Computed values

r²SCAN+U run on NaLi2Mn(CO3)(PO4) (P-1) finished: density of states effective mass for electrons = 0.64 m₀, Nc at 300 K = 1.3e+19 per cm³, separation between the lowest conduction band and the next one of the same spin = 0.56 eV, hole eff. mass = 17 m₀, valence-band density-of-states effective mass = 11 m₀, effective density of states for holes at T = 300 K = 9.4e+20 per cm³